First-principles data

We ran rev-vdW-DF2 on the band of the Hf-Cl stretch of Cl bonded to Hf (2 modes per cell) at the reacting site after the step O-HfCl3* + H2O2 → O-HfCl2(OOH)* + HCl (earlier: HfCl4 binds at O-H and loses Cl as HCl) on low-cristobalite SiO2(101) (single-silanol coverage: 4.9 nm⁻²) (1.6 nm² cell) (remark: such values missed their lab check in r2SCAN+rVV10; the product may have lower forms; less sure, as it couples to atoms that were held) and found that its intensity-weighted mean harmonic frequency is 347 cm-1.